RPBE+D3 gives the (001) BeO surface [P4₂/mnm] (6.7-Å-thick slab) (remark: doubtful: it includes the strain energy of another functional's geometry) a surface formation energy of 2.47 J m⁻².
DFT (PBE) predicts that neutral S on the Mo site (site 2 of 2) in WMo₃S₆Se₂ [P-6m2] (36-atom supercell, referenced to the pure elements) (remark: doubtful: it includes the strain energy of another functional's geometry) has a ΔE_f of 6.07 eV.
r²SCAN+D3(BJ) predicts that the (001) surface of CdO [Fm-3m] (18.8 Å film) has an ionization potential of 4.96 eV.
PBE+D3(BJ) gives a sheet of MoSeTe [Pm] (2 layers) an electronic DOS in a window of about ±0.2 eV centered on the Fermi energy of 0.296 states/eV per atom.
DFT (r2SCAN) predicts that Cu₃Al [P2₁/m] has an electronic DOS in a window of about ±0.2 eV centered on the Fermi energy of 0.257 states/eV per atom.
DFT (PBE) predicts that Hf₂S [P6₃/mmc] has a mean atomic volume of 19.5 Å³/atom.
PBE+D3(BJ) predicts that zinc-blende CdSe (remark: doubtful: it includes the strain energy of another functional's geometry) has a heat of formation of -0.54 eV per atom. Measurements on CdSe (α, P63mc) find a formation enthalpy of -143.8 kJ/mol (298.15 K, second law evaluation, transpiration vapour pressure).
hybrid DFT (HSE06) predicts that a sheet of In4Se2TeS has a calculated band gap of 2.19 eV.
DFT (PBE) predicts that the (110) rock-salt HfN surface [Fm-3m] (8.0-Å-thick slab) (remark: doubtful) has an electronic DOS in a window of about ±0.2 eV centered on the Fermi energy of 0.577 states/eV per atom.
DFT (PBE) predicts that the (010) ordered AlP₀.₅As₀.₅ surface [Cm] (9.9-Å-thick slab) has an electron affinity (EA) of 4.59 eV.
DFT (PBE) gives Sn substituting for Bi in Al5Sb4Bi [I-4m2] (1 in 5) an a-axis length of 4.420 Å, a cell parameter along the c axis of 31.37 Å, an average distance from the dopant site to its 4 nearest neighbors of 2.663 Å and a per-atom volume change ΔV/V_0 of -0.255 %.
DFT (PBEsol) gives the (100) Mo₂CoS₄ surface [C2/m] (16.9-Å-thick slab) an electronic DOS in a window of about ±0.2 eV centered on the Fermi energy of 0.603 states/eV per atom.